Calculated properties

surface reaction SiH$_{4}$_ads → SiH$_{3}$_ads + H_ads on Mo(110) with 6.2 × 10¹⁴ cm⁻² of preadsorbed I, A = 1.12 nm² | RPBE//rev-vdW-DF2 (remark: any barrier to entering the layer is left out; the saddle is mainly another motion than the bond's breaking) | apparent activation energy relative to the gas-phase reactant: 0.76 eV
the reaction N2H4* → NH2NH* + H* on Ru(10-15) precovered with 8.9 O per nm², 1.35 nm² cell | RPBE//rev-vdW-DF2 (remark: the layer rearranges into a higher form than its reference, and a lower one may exist; the search may have missed a lower arrangement of the layer; any barrier to entering the layer is left out) | apparent activation energy relative to the gas-phase reactant: 0.32 eV
the reaction CH3CH2OH* → CH3CHOH* + H* on Ir(111) precovered with 2.9 CH2CHCH2 per nm², 1.03 nm² cell | optB88-vdW//rev-vdW-DF2 (remark: the same calculation in rev-vdW-DF2 missed its lab check on clean surfaces' barriers; any barrier to entering the layer is left out) | apparent activation energy relative to the gas-phase reactant: 0.39 eV
the reaction Ru(tmm)(CO)3* → Ru(CH2C(CH)CH2)(CO)3* + H* on Al-terminated RuAl(100) precovered with 14.9 Al per nm², 1.61 nm² cell, tmm: trimethylenemethane | RPBE//rev-vdW-DF2 (remark: the surface itself rearranges; the layer is metastable; a lower path, on which other bonds change too, may exist) | apparent activation energy relative to the gas-phase reactant: 1.21 eV